Calculated properties

- HfRhPtAl (I-4m2): r²SCAN cell volume per atom 16 Å3/atom
- CsBaSb (P4/nmm, no. 129): LDA (remark: doubtful: it includes the strain energy of another functional's geometry) ΔHf -0.8 eV atom⁻¹
- Lu2Pd2PBiO2 (P4mm): r²SCAN ΔHf -1.9 eV atom⁻¹
- BaMgAgBi (F-43m, no. 216): MACE-MPA-0 (machine-learned potential) (remark: without LO-TO splitting) top zone-centre optical mode 120 1/cm